| compound | space group | system | theory | vacuum work function [eV] |
|---|---|---|---|---|
| AuPt5(110) slab | P4/mmm, #123 | 7.9 Å thick | HSE06 hybrid DFT | 5.63 |